Compound & Space group & Functional & Volume [Å³/atom] \\
\hline
Nb2NiPd & P4/mmm, tetragonal & DFT (r2SCAN) & 15.1 \\
AlCaMg & Amm2, orthorhombic & DFT (r2SCAN) & 24.3 \\
CLa2Sb2Sc2 & I4/mmm, tetragonal & DFT (r2SCAN) & 24.9 \\
BaGaOP & P3m1, trigonal & DFT (r2SCAN) & 21.8 \\